{"compound": "α-cristobalite SiO2(101) with 4.9 single silanols per nm²", "system": "band of the skeletal bend at C bonded to O and Ru (mixed with the skeletal bend at Ru bonded to seven C and O; antisymmetric Ru-C stretch of C bonded to O and Ru; the 2nd highest in wavenumber of 3 such; one mode per cell) at the reacting site after the step O-H* + RuCpEt(CO)2 → O-Ru(C5H5)(CO)2* + C2H6, 1.6 nm² cell", "method": "r2SCAN+rVV10", "remark": "the product may have lower forms", "participation of the named motion in the band [%]": 41}
{"compound": "O2 on bare (11-20)-oriented 4H-SiC", "system": "coverage 0.93 per nm², intact", "method": "r2SCAN+rVV10", "net Bader charge of the adsorbate [e]": -1.38, "vacuum energy level shift on adsorption [eV]": 0.25, "adsorbate spin magnetic moment from Hirshfeld partitioning (absolute value) [Bohr magnetons]": 0.00}
{"compound": "shorted FeCAP made of (111)-oriented Pca21 Hf0.5Zr0.5O2 and Ru(0001) electrodes", "system": "6 cation planes thick, ordered alloy, hcp Ru strained to fit the film, abrupt single-domain model, polarization counted from cubic fluorite, with Ta in place of the metal of the electrode's first plane at its top interface, polarized away from the top interface, at the interface that the polarization points away from", "method": "r2SCAN+rVV10", "remark": "not checked against measurements; an electrode reconstructed", "number of contacts from film Hf to electrode Ta, normalized by interface area [per nm²]": 17.7, "shortest contact distance between film Hf and electrode Ta atoms [Å]": 3.33, "mean contact distance between the film's hafnium and the electrode's tantalum atoms [Å]": 3.52}
{"compound": "an O vacancy holding two H in amorphous InGaZnO4 of low density (4.75 g/cm³)", "system": "mean over sites", "method": "DFT-HSE06", "remark": "a learned potential made the glass; not checked against measurements", "ΔE‡ of the lowest-barrier H hop among metals, defect charge 0 [eV]": 0.79}
{"compound": "rutile GeO2", "system": "gold at an interstitial site, in the lowest form on its migration path", "method": "DFT-PBEsol", "remark": "not checked against measurements", "lowest diagonal component of the elastic dipole tensor in its principal axes, for charge state +3 and a Fermi level at the valence band edge (positive if it swells the crystal) [eV]": 29.4, "elastic dipole P_mid (intermediate eigenvalue, positive for outward expansion of the crystal), charge +3, E_F = VBM [eV]": 40.1, "largest elastic dipole eigenvalue at charge +3, Fermi energy at the valence-band maximum (positive if the lattice expands) [eV]": 42.9}
{"compound": "α-MoO3", "space_group": "Pnma", "system": "argon at an interstitial site", "method": "DD-RSH-CAM", "remark": "the guest may have taken a host atom's site; this charge state isn't settled", "r_min(Ar–O), charge state q = -2 [Å]": 2.63}
{"compound": "polar orthorhombic HfO2 (space group 29) with a cation-site Sn fraction of 6.25%", "system": "(111) film at 0% biaxial strain, one quasi-random Hf30Sn2O64 cell, uniform polarization reversal with the polar and spacer layers swapping roles", "method": "r2SCAN+rVV10", "remark": "this method missed its lab check; real films switch at far lower fields", "intrinsic coercive field for forward switching, from the steepest slope of the energy path [MV/cm]": 14.1, "backward intrinsic coercive field (maximum-slope estimate from the switching path) [MV/cm]": 14.1}
{"compound": "NH2NH adsorbed on Mo(110) precovered with 2.3 acac per nm²", "system": "1.75 nm² cell, acac: acetylacetonate", "method": "r2SCAN+rVV10//rev-vdW-DF2", "remark": "the same calculation in rev-vdW-DF2 missed its lab check on clean surfaces; the layer has a lower arrangement that the search missed", "formation energy relative to NH3(g) and H2(g) [eV]": 0.03}
{"compound": "the aqueous cleavage of the Si-Sb bond of SiH2(OH)-SbH2 (a cluster model of antimony-doped silicon) by HF with H3O⁺", "system": "3 further explicit waters, etchant at 1 mol/L, its parts already together, an alternative to the lowest path found, associative path", "method": "ωB97M-V/SMD//B3LYP-D4", "remark": "this method missed its lab check", "Δ‡G at 25 °C (greatest increase from the reactants or any preceding local minimum) [kJ mol⁻¹]": 76.7}
{"compound": "amorphous ZnSnO3", "system": "one H2O molecule, at one cell's lowest site, centred 1.4 Å from the nearest atom of the undisturbed glass, closest contact H to O 1.35 Å, at rest", "method": "r2SCAN+rVV10", "remark": "a learned potential made the glass; bonds of the glass change; for the intact gas, which may also react with the glass; the energy may include a settling of the glass", "highest harmonic frequency of the guest (host atoms fixed) [cm⁻¹]": 2420, "harmonic vibrational frequency of the guest's 2nd highest mode with the glass atoms frozen [cm⁻¹]": 2040, "3rd highest harmonic eigenfrequency of the guest with the glass immobilised [cm⁻¹]": 1630, "harmonic wavenumber ν̃ of the 4th highest guest mode in a rigid glass matrix [cm⁻¹]": 1230, "harmonic wavenumber ν̃ of the 5th highest guest mode in a rigid glass matrix [cm⁻¹]": 1080, "harmonic wavenumber ν̃ of the 6th highest guest mode in a rigid glass matrix [cm⁻¹]": 960}
{"compound": "GaP", "space_group": "F-43m", "system": "lattice Ga atom given an initial recoil energy, bonded to 4 P, 144-atom cell at 0 K, kicked along [-1 1 0.2], 43° from pointing at a bonded neighbour, on a line that passes 0.5 Å from the Ga atom 3.8 Å ahead, one trajectory after a recoil of 13.1 eV", "method": "HSE06 on r2SCAN geometries", "remark": "not checked against measurements", "excess potential energy ΔE_pot over the pristine lattice at the trajectory's highest-energy snapshot [eV]": 10.40}
{"compound": "zinc-blende GeSi", "system": "zinc-for-silicon substitution, an ordered alloy, net spin 1 μB at charge -1 and 0 μB at charge -2", "method": "DFT-HSE06", "remark": "from an extrapolated curve; such barriers missed their lab check, and real ones can be far lower", "classical barrier for hole capture at charge state -2 (configuration-coordinate diagram) [eV]": 0.93}
{"compound": "reaction Cu(dmap)2* + H* → Cu(dmap)* + Hdmap* on Al/Cu-terminated η2-CuAl(001) (axes b < c < a)", "system": "Hdmap: 1-dimethylamino-2-propanol, dmap: 1-dimethylamino-2-propoxide", "method": "harmonic transition-state theory on RPBE//rev-vdW-DF2", "log10 of the forward reaction rate per site in s⁻¹ at unit coverages and 200 °C": -0.4, "log10 of the forward reaction rate per site in s⁻¹ at unit coverages and 300 °C": 2.3, "log10 of the forward reaction rate per site in s⁻¹ at unit coverages and 400 °C": 4.2, "log10 of the reverse rate constant in s⁻¹ at 300 °C, per site at unit coverages": 2.1}
{"compound": "gas-phase abstraction by Cl from Co(acetylacetonate)2, giving Co(CH3C(O)CHC(CH2)O)(acetylacetonate) + HCl", "system": "acac: acetylacetonate", "method": "PBE0-D3(BJ)//ωB97X-D3(BJ)", "remark": "the same calculation in ωB97M-V missed its lab check on activation energies", "activation enthalpy at 298 K (from separated reactants, quintet path) [kJ/mol]": -37.5}
{"compound": "rutile GeO2 (P42/mnm) doped with H on 2.08% of the O sites (1.5×10²¹ cm⁻³)", "system": "periodic array of neutral dopants, at the undoped r2SCAN lattice, no spin-orbit coupling", "method": "TASK on r2SCAN geometries", "remark": "the same calculation in HSE06 missed its lab check; dopant states pin the Fermi level, so the carrier count is an estimate", "optical band gap widening of the undoped host with the same number of electrons in the rigid-band model [eV]": 0.818, "m*_opt (undoped host, rigid bands, same electron concentration) [mₑ]": 0.402, "unscreened plasmon energy of the undoped host at matched electron density in the rigid-band approximation (RBA) [eV]": 1.36}
{"compound": "hydroxylated wurtzite ZnO(0001) with 5.6 bridging OH/nm²", "system": "reaction O-H* + Zn(acac)2 → O-Zn(acac)* + Hacac (first ligand exchange), 1.08 nm² cell", "method": "RPBE//r2SCAN+rVV10", "remark": "not checked against measurements; the polar slab has an unscreened field", "ΔE_rxn from the separated reactants to the separated products [eV]": 0.52, "product-complex energy relative to the separated reactants (products adsorbed, not yet desorbed) [eV]": 1.07, "desorption energy of the gaseous product [eV]": -0.56}